1. SiGe (F-43m) with V on 6.25% of the Ge sites (1.5×10²¹ cm⁻³), ordered alloy, periodic array of neutral dopants, at the undoped r2SCAN lattice, no spin-orbit coupling: TASK on r²SCAN geometries (remark: not checked against measurements) V d-band center (minority spin, in the conduction band) relative to the valence band maximum 2.84 eV, bottom of the minority-spin vanadium d level in the conduction band above the valence band edge 1.80 eV, upper edge of the minority-spin vanadium d level in the conduction band above the valence-band maximum 4.13 eV, electron filling of the minority-spin vanadium d level within the conduction band 0.0 %, share on V of the minority-spin V d level in the conduction band 38 %